## gaseous WOI2
PBE0-D3(BJ) results
bond length between the central W atom and the ligand I atom: 2.607 Å
bond length between the central W atom and the ligand O atom: 1.667 Å
net atomic charge of the central W (IAO analysis): 1.06 e
Bader partial charge on the central tungsten atom: 1.69 e

## WCl6 + SiH2I2 → WCl5I + SiH2ClI (gas-phase ligand exchange)
ωB97X-D3(BJ) results
d(W–I) of the new bond in the first product: 2.61 Å
MBO of the newly formed W–I bond in product 1: 1.24
q_W (Hirshfeld, product 1): 0.53 e
interatomic distance R(Si-Cl) of the newly created bond in the second product: 2.04 Å
Mayer bond order between the newly bonded Si and Cl atoms in the second product: 1.18
Hirshfeld (stockholder) charge on the second product's Si atom: 0.30 e